First-principles data

rev-vdW-DF2 gives CuNb2Br2F12 [#2] a crystallographic density D_x of 3.68 g/cc and an energy above the convex hull of competing phases of 4 meV per atom.
r²SCAN predicts that CuSc2Te2F4 [#51] has a crystallographic density D_x of 4.78 g/cc, an energy above the convex hull of competing phases of 43 meV per atom, a cohesive energy of 4.99 eV per atom and a DOS at the Fermi level of 0.21 per eV per atom.
r²SCAN predicts that Cu2Zn2O3 (copper zinc oxide) [#5] has a cell volume per atom of 11.9 A^3/atom.
r2SCAN+U gives Ti2SnRu3O12 [I41md] a largest atomic magnetic moment of 1.01 Bohr magnetons and a net magnetization of 0.00 T.